DFT results

ZrNiP8 (space group P-31c, trigonal) was studied in r²SCAN, from the optical spectrum, where its ω_p,intra equals 3.65 eV.